Computed values

r²SCAN+rVV10 predicts that the reaction La-O + HBr → La-Br + H-O of one molecule with one La-O bond in LaAlO$_3$ with an amorphous structure (for one 2.43 Å La–O linkage taken as typical, its attacked La having 8 bonds to O and its outgoing O bridging 4 La at 103°, 105° and 110° to the linkage) (remark: this method missed its lab check on reaction energies; a learned potential made the glass; other bonds change too; the search is unsure in glasses with a metal; the molecule falls apart with no barrier; the attacked bond doesn't fully break; includes a lasting rearrangement of the glass) has a ΔE$_{rxn}$ (vs. free molecule + empty glass, negative = favourable) of 0.40 eV.
optB88-vdW//rev-vdW-DF2 gives the dissociation of adsorbed SiH into adsorbed H and Si on Ru(0001) with 11.8 preadsorbed F atoms per nm² (lateral cell area: 1.02 nm²) (remark: not checked against measurements; an adsorbed state may be short-lived) an energy change of the surface reaction, each species adsorbed on its own of 0.17 eV.
PBE0-D3(BJ) on r²SCAN+rVV10 geometries gives the reaction W-O + HCl → W-Cl + H-O of one molecule with one W-O bond in WO$_3$ with an amorphous structure (at one 1.7 Å bond picked for a low transition state, with the attacked W bonded to 4 O, and the leaving O to 1 W) (remark: the same calculation in r2SCAN+rVV10 missed its lab check on reaction energies; a learned potential made the glass; other bonds change too; its cells are open ones, with large voids; the search is unsure in glasses with a metal; the molecule splits at another bond first; the attacked bond doesn't fully break) a ΔE$_{rxn}$ (vs. free molecule + empty glass, negative = favourable) of -1.19 eV.
RPBE//r²SCAN+rVV10 predicts that the reaction Cl* + H* → HCl(g) (recombinative desorption) at two top atoms that face each other across a trough (Si-Cl and Si-H) on otherwise H-saturated Si(110) (lateral cell area of 1.25 nm²) (remark: not checked against measurements) has a reaction energy to the separated products of 2.61 eV, a surface reaction energy excluding product desorption of 2.61 eV and an energy needed to release the adsorbed product into the gas phase of -0.01 eV.
HSE06-D3(BJ)//r²SCAN+rVV10 gives the etch step *TiF2 + HF(g) → *TiF2-F + H (on 1 F) (HF splitting its H-F bond; once the site has reacted with 2 HF) on pristine (001) facet of anatase TiO$_2$ (A = 1.28 nm² per surface cell) (remark: not checked against measurements; other bonds change too; the product isn't quite the equation's; the surface is metastable, as it has a lower form) an energy change from the separated reactants to the product of -0.72 eV.
rev-vdW-DF2 gives the reaction TaCp2* → Ta(Cp)* + (Cp)* on N-terminated ε-TaN(10-11) (remark: this method puts whole depositions too far uphill) an energy change of the surface reaction, each species adsorbed on its own of -0.14 eV.
optB88-vdW//rev-vdW-DF2 predicts that dissociation of adsorbed HN(CH$_3$)$_2$ into N(CH$_3$)$_2$* and H* on Al-terminated Ni$_2$Al$_3$(10$\bar{1}$1) (remark: not checked against measurements) has an energy change of the surface reaction, each species adsorbed on its own of -0.73 eV.
rev-vdW-DF2 predicts that the reaction CH3CH(CH3)NC(C)NCH(CH3)CH3* → CH3CH(CH3)NCC* + CH3CH(CH3)N* on Co/Si-terminated CoSi2(110) (remark: not checked against measurements) has an energy change of the surface reaction, each species adsorbed on its own of 0.10 eV.
RPBE//rev-vdW-DF2 gives the splitting of adsorbed CHCHCCHCH into adsorbed CHCHCCHC and one hydrogen adatom on the silicon-terminated (210) face of HfSi (axis lengths b < c < a) (remark: not checked against measurements) an energy change of the surface reaction, each species adsorbed on its own of 0.18 eV.
optB88-vdW//rev-vdW-DF2 predicts that the reaction of adsorbed MoBr$_4$ with adsorbed SiI$_3$ to adsorbed MoBr$_3$ and adsorbed SiBrI$_3$ on Si-terminated hexagonal MoSi$_2$(10$\bar{1}$1) (remark: this method puts whole depositions too far uphill; the surface itself rearranges; an adsorbate has partly split) has an energy change of the surface reaction, each species adsorbed on its own of 0.76 eV.
RPBE//rev-vdW-DF2 predicts that the decomposition of surface-bound CH$_3$N(CH)CH$_2$ to surface-bound CH$_3$N(CH)CH and hydrogen adatom on Pt(111) (remark: not checked against measurements) has an energy change of the surface reaction, each species adsorbed on its own of 0.18 eV.
rev-vdW-DF2//r²SCAN+rVV10 predicts that the reaction O-SiH2(NEt2)* + H2O → O-SiH2(OH)* + HNEt2 (co-reactant's ligand exchange; following O-H* + SiH2(NEt2)2 → O-SiH2(NEt2)* + HNEt2; the grafted Si is bonded to one O of the surface) on hydroxylated ($\bar{1}$11) surface of monoclinic HfO$_2$, bearing 2.3 terminal and 2.3 bridging OH groups per square nanometre (lateral cell area of 1.31 nm²) (remark: not checked against measurements; the by-product is still bonded) has an energy of reaction from isolated reactants to adsorbed products, before any product desorbs of -0.51 eV and an energy needed to release the adsorbed product into the gas phase of 0.05 eV.
r²SCAN+rVV10 predicts that the etch step (*Ge)(*GeH)(*Si)SiH → the surface without it + SiH2(g) (SiH2 leaving, with its neighbour's H) on (2×1)-reconstructed Si$_{0.5}$Ge$_{0.5}$(100) surface with each dimer atom terminated by one hydrogen atom (at the Si that starts bonded to H at 1.49, Si at 2.36, Ge at 2.40 and Ge at 2.45 Å, whose 2.40 Å bond breaks, whose 2.36 Å bond breaks, whose 2.45 Å bond breaks, 1.22 nm² cell) (remark: this method missed its lab check on desorption; for the first to leave a perfect terrace; one random arrangement of the alloy; other bonds change too) has a reaction energy to separated products of 5.78 eV.
RPBE//rev-vdW-DF2 predicts that the reaction SiH3SiH2* → SiH3* + SiH2* on Ni-terminated δ-Ni2Si(100) (axes b < a < c) precovered with 13.4 Si per nm² (1.05 nm² cell) (remark: not checked against measurements; the surface itself rearranges) has an energy change of the surface reaction, each species adsorbed on its own of -0.37 eV.
r²SCAN+rVV10 predicts that the reaction Si-O + HBr → Si-Br + H-O of one molecule with one Si-O bond in La$_2$Si$_2$O$_7$ with an amorphous structure (attack at the Si of one SiO4 unit, 1.7 Å bond picked for low final-state energy, leaving O shared by 2 Si with a bridging angle of 140°) (remark: this method missed its lab check on reaction energies; a learned potential made the glass; other bonds change too; the search is unsure in glasses with a metal; the molecule splits at another bond first) has a ΔE$_{rxn}$ (vs. free molecule + empty glass, negative = favourable) of -0.57 eV.
PBE0-D3(BJ) on r²SCAN+rVV10 geometries gives the reaction Hf-N + HCl → Hf-Cl + H-N of one molecule with one Hf-N bond in Hf$_2$Si$_2$O$_5$N$_2$ with an amorphous structure (attack at Hf bearing 3 O and 2 N, at one 2.01 Å bond selected for a low-energy TS, leaving N attached to 4 Hf with its other bonds at 96°, 103° and 151° to this one) (remark: the same calculation in r2SCAN+rVV10 missed its lab check on reaction energies; a learned potential made the glass; other bonds change too; the search is unsure in glasses with a metal; the molecule falls apart with no barrier; the attacked bond doesn't fully break) a ΔE$_{rxn}$ (vs. free molecule + empty glass, negative = favourable) of -1.30 eV.
RPBE//rev-vdW-DF2 gives the reaction iPr-amd* → CH3CH(CH3)NCCH3* + CH3CH(CH3)N* on Al/Cu-terminated θ-CuAl2(101) (iPr-amd: N,N'-diisopropylacetamidinate) (remark: not checked against measurements) an energy change of the surface reaction, each species adsorbed on its own of -0.49 eV.
rev-vdW-DF2//r²SCAN+rVV10 gives the reaction Si2Cl6 → SiCl3* + SiCl3* (dissociative adsorption; SiCl3 = trichlorosilyl) on bare GaN(10-10) (lateral cell size 0.99 nm²) (remark: not checked against measurements) a relative energy of the product (non-interacting reactants taken as zero) of -2.71 eV.
optB88-vdW//rev-vdW-DF2 predicts that the reaction Sc(Me-amd)Cp2* → Sc(CH3NC(CH3)NCH2)Cp2* + H* on Sc/Si-terminated ScSi(010) (axes c < a < b) (Me-amd: N,N'-dimethylacetamidinate) (remark: this method puts whole depositions too far uphill; an adsorbate's ring lies on the surface, and has nearly left its metal) has an energy change of the surface reaction, each species adsorbed on its own of 0.07 eV.
RPBE//rev-vdW-DF2 predicts that the loss of one H atom from adsorbed H$_2$O to the Ir(111) surface, leaving OH* and H*, at a PF$_3$ precoverage of 2.9 per nm² (lateral cell area: 1.03 nm²) (remark: not checked against measurements) has an energy change of the surface reaction, each species adsorbed on its own of 0.53 eV.
r²SCAN+rVV10//rev-vdW-DF2 predicts that SiH$_3$Cl* scission to SiH$_3$* + Cl* on Si-terminated PtSi (011) (axis convention b < a < c) precovered by 15.8 Si nm⁻² (lateral cell area: 1.58 nm²) (remark: not checked against measurements; the surface itself rearranges; the layer rearranges into a lower form than its reference; the search may have missed a lower arrangement of the layer) has an energy change of the surface reaction, each species adsorbed on its own of -1.19 eV.
r²SCAN+rVV10//rev-vdW-DF2 gives the reaction Ru(Me-amd)(CO)* → Ru(Me-amd)* + CO* on Al/Ru-terminated RuAl(110) (Me-amd: N,N'-dimethylacetamidinate) (remark: this method puts whole depositions too far uphill; the slab's lower magnetic state isn't used) an energy change of the surface reaction, each species adsorbed on its own of -0.06 eV.
HSE06-D3(BJ)//r²SCAN+rVV10 predicts that the reaction C2H4(g) → C2H4* (addition to dangling bonds; one C atom bonds to each site) at two top atoms that face each other across a trough (bare Si and bare C) on otherwise hydrogen-covered 4H-SiC(11$\bar{2}$0) (lateral cell area of 1.07 nm²) (remark: not checked against measurements) has an energy change on going from the separated reactants to the product of -3.97 eV.
RPBE//rev-vdW-DF2 predicts that the reaction Hf(CH3)2Cp2* → Hf(CH3)2(Cp)* + (Cp)* on Hf/N-terminated HfN(100) (remark: this method puts whole depositions too far uphill; an adsorbed state has a lower form, perhaps behind a barrier) has an energy change of the surface reaction, each species adsorbed on its own of -0.77 eV.
optB88-vdW//rev-vdW-DF2 gives the reaction Al(Me-amd)I2* → Al(Me-amd)I* + I* on Al-terminated NiAl(100) (Me-amd: N,N'-dimethylacetamidinate) (remark: this method puts whole depositions too far uphill; a bond is so stretched that an adsorbate may be little more than its pieces) an energy change of the surface reaction, each species adsorbed on its own of -0.29 eV.
r²SCAN+rVV10 predicts that the reaction Hf-O + HCl → Hf-Cl + H-O of one molecule with one Hf-O bond in HfAl$_2$O$_5$ with an amorphous structure (minimum from a search over such bonds) (remark: this method missed its lab check on reaction energies; a learned potential made the glass; the search is unsure in glasses with a metal; the attacked bond doesn't fully break) has a ΔE$_{rxn}$ (vs. free molecule + empty glass, negative = favourable) of -0.77 eV.
RPBE//rev-vdW-DF2 gives the reaction cyclo[CH(SiH)CHCHCHCH]* → cyclo[CH(Si)CHCHCHCH]* + H* on Si-terminated Mo5Si3(110) (remark: not checked against measurements) an energy change of the surface reaction, each species adsorbed on its own of -0.20 eV.
RPBE//r²SCAN+rVV10 predicts that the reaction Te (adatom) + As (top layer) → Te (top layer) + As (adatom) (an adatom's exchange into the top layer) on clean GaAs(110) (1.35 nm² cell) (remark: not checked against measurements) has an energy of the products relative to the reactants of 0.13 eV.
HSE06-D3(BJ)//r²SCAN+rVV10 gives the ligand transfer F* + SiF3Cl → Cl* + SiF4, which hands Cl to a top Ga atom (originally bonded to 3 F and 2 O) on fluorinated β-Ga2O3(010), with 11.6 F per nm² (1.37 nm² cell) (remark: not checked against measurements; the ligand ends on another atom; the surface is metastable, as it has a lower form) an energy of the separated products relative to the separated reactants of -0.94 eV.
r²SCAN+rVV10//rev-vdW-DF2 gives the loss of one H atom from adsorbed CH$_3$OH to the Mo(110) surface, leaving CH$_2$OH* and H*, at a CO precoverage of 12.5 per nm² (lateral cell area: 1.12 nm²) (remark: not checked against measurements) an energy change of the surface reaction, each species adsorbed on its own of 0.05 eV.
PBE0-D3(BJ) on r²SCAN+rVV10 geometries predicts that the reaction Si-Si + HCl → Si-Cl + H-Si of one molecule with one Si-Si bond in amorphous SiOₓ with x = 1.75 (modelled as Si40O70) (mean over 3 typical bonds) (remark: the same calculation in r2SCAN+rVV10 missed its lab check on reaction energies; the glass is a bond-switching model; many such bonds gave no path) has a ΔE$_{rxn}$ (vs. free molecule + empty glass, negative = favourable) of 0.28 eV.
r²SCAN+rVV10 predicts that the reaction Zn-O + H2 → Zn-H + H-O of one molecule with one Zn-O bond in amorphous Zn2SiO4 (at one 1.87 Å bond picked as typical, with the attacked Zn bonded to 4 O, and the leaving O to 1 Si and 2 Zn at angles of 111° and 127° to the bond) (remark: this method missed its lab check on reaction energies; a learned potential made the glass; the search is unsure in glasses with a metal; reducing the cations instead may be far more favourable) has a ΔE$_{rxn}$ (vs. free molecule + empty glass, negative = favourable) of 1.43 eV.